Calculated properties

Y6InSi2 (Immm) by r2SCAN meta-GGA -> volume magnetization μ0M 0.019 T, spin polarization P at the Fermi energy -4 %
Li2MnNpO6 (P1, No. 1) by r²SCAN+U -> volume magnetization μ0M 0.43 T